With DFT-LDA, we obtain for intermetallic PdAg<sub>3</sub>Au<sub>2</sub>Sn<sub>2</sub> in Pm an electronic DOS in a window of about ±0.2 eV centered on the Fermi energy of 0.303 states/eV per atom.